Within r2SCAN with semicore states, the 30 In atoms in non-crystalline In–Ga–Zn oxide with [In]:[Ga]:[Zn] = 5:1:6 (pristine, quenched model 5) (remark: such values missed their lab check, which had only other elements; a learned potential made the glass) is found to have a site-averaged absolute value of C_Q for ¹¹⁵In (all In sites) of 212 MHz, a mean absolute ¹¹⁵In C_Q of the 19 InO5 sites of 224 MHz and a mean absolute ¹¹⁵In C_Q of the 10 InO6 sites of 190 MHz.